1. a-HfSiO$_{4}$, reaction Si-O + HCl → Si-Cl + H-O of one molecule with one Si-O bond, one bond selected for low E$_{product}$, r = 1.6 Å, θ(Si–O–Si) = 130°, nearest neighbors of attacked Si: 4 O, of leaving O: 2 Si: r2SCAN+rVV10 (remark: this method missed its lab check on reaction energies; a learned potential made the glass; the search is unsure in glasses with a metal; the molecule splits at another bond first; the attacked bond doesn't fully break) free energy of reaction (each gas at 1 bar, 25 °C) -0.05 eV, free energy of reaction (each gas at 1 bar, 400 °C) 0.55 eV, free energy of reaction (each gas at 1 bar, 900 °C) 1.32 eV
2. gaseous pyrrolidine, N atom (bonded to H and 2 C), isolated molecule: CCSD(T) with a fixed core hole on r2SCAN+rVV10 geometries core-level N 1s binding-energy shift (relative to N bonded to 3 H in gaseous NH3) -0.92 eV
3. 3C-SiC in F-43m, P migration by the vacancy mechanism, path: the lowest for long-range travel, on Si's site, paired with a vacancy of Si, charge 0: hybrid DFT (HSE06) (remark: not checked against measurements) migration barrier 5.12 eV
4. the reaction TiBr4* + SiI3* → TiBr3* + SiBrI3* on Si-terminated C49-TiSi2(021) (axes a < c < b): harmonic transition-state theory on r2SCAN+rVV10//rev-vdW-DF2 (remark: the same calculation in rev-vdW-DF2 missed its lab check on barriers; an adsorbed state has a lower form, perhaps behind a barrier; the surface itself rearranges; an adsorbate has partly split; close to its periodic image, so may depend on the cell's size; only an estimate, as no saddle converged; further bonds break past the saddle) log10 of the forward rate constant in s⁻¹ (200 °C, per site at unit coverages) 4.0, log10 of the forward rate constant in s⁻¹ (300 °C, per site at unit coverages) 5.4, log10 of the forward rate constant in s⁻¹ (400 °C, per site at unit coverages) 6.4
5. amorphous phase of In-Ga-Zn-O with 2:1:2 cation stoichiometry, O atom (neighbours Ga at 1.80 Å (which has 4 O), Ga at 1.89 Å (3 O), Zn at 1.95 Å (5 O); 3.0 Å from the defect) at an O vacancy with one H 3.2 Å away (charge -1; as H on metal; the missing O was bonded to 1 In, 1 Ga and 2 Zn; the metals nearest to the vacant site are Ga at 1.5 Å, In at 1.9 Å, Zn at 2.2 Å, In at 3.0 Å and In at 3.6 Å): HSE06 ΔSCF on r2SCAN geometries (remark: not checked against measurements; a learned potential made the glass; metals trap two of the electrons, and in HSE06 such forms are almost never as stable as charge +1; without the cell's charged background, about 0.2 eV higher per unit of positive charge) core-level O 1s binding-energy shift (relative to its element's mean in the defect-free film) -0.12 eV
6. reaction Ru(EtCp)2* → Ru(EtCp)* + (EtCp)* on Al-terminated RuAl(100) precovered with 1.2 (EtCp) per nm², 1.61 nm² surface supercell: rev-vdW-DF2 (remark: the barrier may be too high, as the path starts above the reactants' lowest state; the layer rearranges into a higher form than its reference, and a lower one may exist; the search may have missed a lower arrangement of the layer; the saddle is mainly another motion than the bond's breaking) Ru-C distance in the transition state (breaking bond) 2.14 Å, magnitude of the transition state's imaginary frequency (rigid slab) 28 cm-1, net Bader charge on the adsorbate in the transition state -0.67 e, zero-point correction to the forward barrier -0.13 eV
7. Si$_{0.5}$Ge$_{0.5}$(100) with every Si–Ge dimer saturated by OH (on Si) and H (on Ge), adjacent dimers in a row oppositely oriented, C atom (in C2H6Al; bonded to 3 H and Al; one of 2 alike) of the adsorbed product of the step O-H* + AlMe3 → O-AlMe2* + CH4, θ = 0.82 nm⁻²: PBEsol ΔSCF on r2SCAN+rVV10 geometries (remark: its lab check passed, but had no case like this; one random arrangement of the alloy; the product may have lower forms) core-level C 1s binding energy (from the vacuum level of the adsorbate-free surface, calibrated to one measured line) 288.66 eV
8. clean NiAl(110) surface, ordered monolayer of the sulfonic acid C12H26O3S (R-SO3H → RSO3* + ½ H2, R = dodecyl), 2-molecule cell, 3.46 molecules/nm²: optB88-vdW on rev-vdW-DF2 geometries (remark: not checked against measurements; noisy by about 0.05 eV) work function of the uncoated surface 4.90 eV
9. (CH3)2NNH2* → CH3N(CH2)NH2* + H* on Ru(0001) at a precoverage of 1.3 COD per nm², 1.59 nm² cell, cod: 1,5-cyclooctadiene: optB88-vdW//rev-vdW-DF2 (remark: the same calculation in rev-vdW-DF2 missed its lab check on clean surfaces' barriers; any barrier to entering the layer is left out) energy of the transition state relative to the gas-phase reactant -0.74 eV
10. shorted metal-ferroelectric-metal structure of Pca2_1 Hf$_{0.5}$Zr$_{0.5}$O$_{2}$(001) with V-terminated VN(111) as top and bottom electrodes, thickness: 8 cation planes, alloy: ordered, electrodes: VN (B1) strained to the film, model: abrupt single-domain, P reference: cubic fluorite: r2SCAN+rVV10 (remark: this method missed its lab check; includes any change in the interface's bonding) change in the electron barrier on polarization switching (pointing away from the electrode minus toward it) -0.48 eV, effective screening length -0.035 Å
11. (0001) twin boundary in WC-type TaN, loaded normal to the GB at 0 K, lateral dimensions fixed, 16-site bicrystal, minimum width 2.9 Å, GB spacing 11 Å, 520 eV cutoff, strain relative to the clean bicrystal length, tension positive: DFT-PBEsol normal stress (at 0% strain) 0.9 GPa, normal stress (at 3% strain) 23.1 GPa, normal stress (at 6% strain) 42.0 GPa, normal stress (at 9% strain) 57.8 GPa, normal stress (at 12% strain) 71.0 GPa, normal stress (at 15% strain) 82.0 GPa
12. Si–Si bond oxidation in SiH(SiH$_{3}$)F-SiH$_{3}$ (Si cluster model) by aqueous HO$_{2}$⁻, +3 explicit H₂O, c(etchant) = 1 mol/L, stepwise oxidation, alternative to the most favorable path found: PBE0-D3(BJ)/SMD//B3LYP-D4 (remark: this method missed its lab check; rough, as a constrained structure stands in for a saddle) Gibbs energy barrier at 25 °C (largest rise from the reactants or any minimum reached first) 32.9 kJ/mol
13. amorphous phase of In-Ga-Zn-O with 1:2:1 cation stoichiometry, Zn atom (bonded to 6 O; to 5 O without the defect; 2.33 Å from the defect) at interstitial H (charge -1; as a hydroxyl; nearest metals Zn at 2.3 Å, Zn at 2.4 Å, Zn at 2.6 Å, Ga at 2.8 Å and Ga at 3.5 Å): HSE06 on r2SCAN geometries (remark: such values missed their lab check; a learned potential made the glass; metals trap two of the electrons, and in HSE06 such forms are almost never as stable as charge +1; includes a lasting rearrangement of the glass) quadrupole coupling C_Q of ⁶⁷Zn -16.7 MHz
14. H$_{3}$PO$_{4}$-induced splitting of Si(OH)$_{2}$F-OSi(OH)$_{3}$ (SiO$_{2}$ model cluster) at its Si–O bond under aqueous conditions, 1 extra explicit water, etchant concentration 1 mol dm⁻³, secondary associative pathway (the lowest path found is another): ωB97M-V/C-PCM//B3LYP-D4 (remark: this method missed its lab check) Gibbs energy barrier at 25 °C (largest rise from the reactants or any minimum reached first) 57.9 kJ/mol
15. substitutional fluorine impurity (F_O) in amorphous In-Ga-Zn-O of composition In:Ga:Zn = 3:1:2, on O site, pre-defect bond distances 1.95 Å to Ga and 2.08/2.19/2.27 Å to In: hybrid DFT (HSE06) (remark: a learned potential made the glass; not checked against measurements; one site in one model) Fermi level, counted upwards from the conduction band minimum, at which the ion takes two electrons and parts into a neutral O vacancy and a distant ion (charge +1) 0.01 eV
16. rutile TiO$_{2}$ supercell (16 formula units) with 1 Ga and 1 P substituting for Ti atoms, most stable configuration found, cell and ions fully relaxed, P1 symmetry, ideal rutile axes (a ≤ b): DFT (LDA) (remark: not checked against measurements; the rutile cell can't hold a distortion that may lower it; the cell is polar, so this may be a frozen ferroelectric's response; undoped rutile TiO2 comes out much too soft; includes local shifts around the defects) ionic polarization from formal charges 15.6 μC/cm²